NiRh2F11 [Iba2] by DFT-HSE06 -> calculated min. direct gap 0.38 eV
WFeP [P2_1/m] by DFT-r2SCAN -> mean atoms-in-molecules (AIM) charge on W 0.91 e, mean atoms-in-molecules (AIM) charge on Fe 0.08 e, mean atoms-in-molecules (AIM) charge on P -0.99 e
Pd7Pt4Cu [P-3m1] by DFT-r2SCAN -> calculated E_gap with SO coupling 0.00 eV
Ca6ZnGa3 [P21/m] by DFT-r2SCAN -> calculated energy gap 0.0 eV
MoIBr3 [C2/m] by DFT-r2SCAN -> mean combined spin moment of each Mo atom and the polarization it induces 1.99 μ_B
Hf2Pd3Ag [P4mm] by DFT-r2SCAN -> density of states at the Fermi energy including spin-orbit interaction 0.30 per eV per atom
Rh3IrGe4 [Pm] by DFT-r2SCAN -> formation energy per atom -0.5 eV/atom
C13H8Cl2O [C2/c] by r²SCAN+rVV10 -> G 6.5 GPa, elastic modulus (E) 16.7 GPa, Poisson's ratio (μ) 0.29, ρ 1.60 g cm⁻³, bulk modulus of elasticity 12.2 GPa, universal anisotropy 1.5